Simulation summary

[r²SCAN] melt-quenched amorphous InGaZnO4 (quench rate 3 K/ps), H atom (of a hydroxyl; nearest O at 0.987 and 1.77 Å; its O has Ga at 2.00 Å (which has 5 O), In at 2.17 Å (6 O)) at interstitial H (charge -1; as a hydroxyl; nearest metals Ga at 2.4 Å, In at 2.5 Å, In at 2.8 Å, In at 3.2 Å and Zn at 3.3 Å) (remark: such values missed their lab check, which had only other elements; a learned potential made the glass; it may ionize in a larger cell; metals trap two of the electrons, and in HSE06 such forms are almost never as stable as charge +1; includes a lasting rearrangement of the glass): nuclear quadrupole coupling constant C_Q of ²H = 0.225 MHz, η (EFG) = 0.11